hydroxylated (1̄11) surface of monoclinic HfO₂, bearing 2.3 terminal and 2.3 bridging OH groups per square nanometre, reaction O-H* + Ti(OiPr)4 → O-Ti(OiPr)3* + iPrOH (first ligand exchange), 1.31 nm² slab cell
functional: ωB97M-V//r2SCAN+rVV10
remark: r2SCAN+rVV10 missed its lab check on barriers
surface reaction barrier from the adsorbed reactant, E_act: 0.81 eV
apparent barrier referenced to separated reactants: -2.72 eV
reverse activation energy from the adsorbed products: 0.22 eV

clean Si(001)-2×1, reaction AsH2C(CH3)3(g) → AsHC(CH3)3* + H* (dissociative adsorption; AsHC(CH3)3 goes to the Si atom and H to the Ge atom) at neighbouring atoms of two dimers in one row (bare Si and bare Ge), 2.36 nm² cell
functional: r2SCAN+rVV10
remark: this method missed its lab check on barriers; a state with two lone dangling bonds may have a lower, spin-polarized form
surface reaction barrier from the adsorbed reactant, E_act: 0.43 eV
apparent barrier referenced to separated reactants: -1.03 eV
barrier for the reverse reaction: 1.00 eV

F-covered Ir(111) (3.9 F atoms per nm² on the terrace), etch step *IrF4 + *F → IrF5(g) (the Ir is an adatom, and takes F from the terrace), lateral cell area of 1.02 nm²
functional: RPBE//r2SCAN+rVV10
remark: not checked against measurements
activation energy Ea: 0.62 eV
reverse activation energy from the adsorbed products: 0.43 eV

Cl/Si(110), reaction PH3(g) + Cl* → PH2* + HCl(g) (exchange with a surface group; the two bonds swap partners) at a surface Si atom, 1.25 nm² slab cell
functional: HSE06-D3(BJ)//r2SCAN+rVV10
remark: not checked against measurements; includes the strain of a crowded layer
surface reaction barrier from the adsorbed reactant, E_act: 3.22 eV
apparent barrier referenced to separated reactants: 3.03 eV
reverse activation energy from the adsorbed products: 2.82 eV
overall reaction barrier, maximum energy rise from any state to a subsequent state, including product desorption: 3.22 eV

a-SiO₂ (4.1 OH/nm²), reaction OH* + Hthd → thd* + H2O (Hthd = 2,2,6,6-tetramethyl-3,5-heptanedione (enol)), lateral cell area: 1.45 nm²
functional: ωB97M-V//r2SCAN+rVV10
remark: r2SCAN+rVV10 missed its lab check on barriers; one patch of a glass that a learned potential made; the slab has a lower form
ETS − EIS, with the adsorbed state as initial state (IS): 1.28 eV
transition-state energy referenced to the reactants at infinite separation: -0.05 eV

bilayer-stepped 4H-SiC(0001̄), otherwise H-saturated, reaction CH3* + H* → CH2* + H2(g) (elimination from an adsorbed fragment; the group's H leaves with the other site's H, and its C atom bonds to that site) at an atom of a step's edge and a top atom bonded to it (Si-CH3 and C-H), 2.62 nm² slab cell
functional: HSE06-D3(BJ)//r2SCAN+rVV10
remark: not checked against measurements
reaction barrier: 4.67 eV
reverse activation energy from the adsorbed products: 1.41 eV

otherwise clean GaAs(111)A-2×2, reaction H* + H* → H2(g) (recombinative desorption) at two bonded surface atoms (Ga-H and As-H), 1.66 nm² slab cell
functional: r2SCAN+rVV10
remark: this method missed its lab check on barriers; a higher saddle may lie on the way
reaction barrier: 1.32 eV
reverse activation energy from the adsorbed products: 1.46 eV

amorphous Si₃N₄ film surface with NH₂ and NH site densities of 4.3 and 4.3 nm⁻², respectively, reaction N-H* + Ge2H6 → N-GeH3* + GeH4, lateral cell area: 1.16 nm²
functional: optB88-vdW//r2SCAN+rVV10
remark: r2SCAN+rVV10 missed its lab check on barriers; its edge-sharing tetrahedra may be unusually reactive; one patch of a glass that a learned potential made; the slab has a lower form
ETS − EIS, with the adsorbed state as initial state (IS): 1.40 eV
transition-state energy referenced to the reactants at infinite separation: 0.84 eV

Ge(111) terminated with one Br per outermost Ge atom, etch step (*Ge)2GeBr2 + HBr(g) → (*Ge)GeBr3 + *GeH (HBr breaking the Ge-Ge back bond; once the site has reacted with 1 Br2), lateral cell area of 1.25 nm²
functional: r2SCAN+rVV10
remark: this method missed its lab check on barriers; a barrierless path may exist; a higher saddle may lie on the way; an adsorbed atom starts beneath the surface; includes the strain of a crowded layer; other bonds change too; the saddle covers only a later part of the step
activation energy referenced to the starting configuration of the path: 0.84 eV
energy of the TS referenced to the separated reactants: -1.04 eV

a-Al₂O₃ (7.2 OH/nm²), reaction C2H5S* → C2H4 + S* + H* at a full inhibitor layer of ethanethiol (bound by EtSH + OH* → C2H5S* + H2O; 4.5 per nm²), lateral cell area: 1.11 nm²
functional: HSE06-D3(BJ)//r2SCAN+rVV10
remark: r2SCAN+rVV10 missed its lab check on layers' densities and losses; one patch of a glass that a learned potential made; the slab has a lower form
activation energy barrier: 2.42 eV
ΔE_rxn to the adsorbed products: 1.86 eV
ΔEr (gaseous product desorbed): 2.10 eV
desorption energy of the gaseous by-product: 0.25 eV

otherwise clean (101̄0)-oriented Al₀.₅Ga₀.₅N surface, reaction H* + H* → H2(g) (recombinative desorption) at two bonded surface atoms (Ga-H and N-H), 1.27 nm² slab cell
functional: RPBE//r2SCAN+rVV10
remark: r2SCAN+rVV10 missed its lab check on barriers; one random arrangement of the alloy
reaction barrier: 2.38 eV
reverse activation energy from the adsorbed products: 0.78 eV

F-covered Ru(0001) (8.9 F atoms per nm² on the terrace), etch step *RuF3 + *F → RuF4(g) (the Ru is an adatom, and takes F from the terrace), lateral cell area of 1.01 nm²
functional: rev-vdW-DF2//r2SCAN+rVV10
remark: not checked against measurements; the path was followed in a higher electronic state
activation energy referenced to the starting configuration of the path: 0.05 eV
reverse activation energy from the adsorbed products: 0.32 eV